Calculated properties

r2SCAN+rVV10 run on La3CSb [Pm-3m] finished: n(La 5d) per atom summed over filled states = 2.1, n(La 4f) per atom summed over filled states = 0.2, occupied La 4f band center relative to the Fermi level = -1.56 eV, n(C 2p) per atom summed over filled states = 3.0, occupied C 2p band center relative to the Fermi level = -2.03 eV, n(Sb 5s) per atom summed over filled states = 1.5
r²SCAN run on Mn2FePt [I-4m2] finished: logarithmic volume derivative of the magnetic moment = 0.65, bulk modulus B = 139 GPa
r²SCAN run on NbRu6Al5 [Cmmm] finished: Nb 4d partial density of states at the Fermi level per eV per Nb atom = 0.27, Ru 4d partial density of states at the Fermi level per eV per Ru atom = 1.09, Al 3p partial density of states at the Fermi level per eV per Al atom = 0.18
r²SCAN run on hexagonal TiPH [P-6m2, hexagonal] finished: 450 nm reflectance = 45 %, 550 nm reflectance = 55 %, 633 nm reflectance = 56 %, 650 nm reflectance = 56 %
r²SCAN run on tetragonal ScPd9Ga2 [P4/mmm, tetragonal] finished: formation energy per atom = -0.60 eV per atom
r2SCAN+U+rVV10 run on trigonal Cs3Ag2CoCl9 [P-3m1, trigonal] finished: net spin moment = 0.00 Bohr magnetons per atom
r²SCAN run on CsCo2S2 [I4/mmm] finished: largest spin magnetic moment in an atom-centered sphere = 2.22 μB
r²SCAN run on tetragonal K2NaBiO4 [I-4, tetragonal] finished: density-of-states mass of conduction electrons = 0.64 m_e, CB effective density of states at 300 K = 1.3e+19 cm^-3, energy offset of the second conduction band from the first = 4.29 eV, hole effective mass = 7.7 m_e, DOS effective mass m*_DOS (holes) = 6.6 m_e, 300 K effective density of valence-band states N_V = 4.2e+20 cm^-3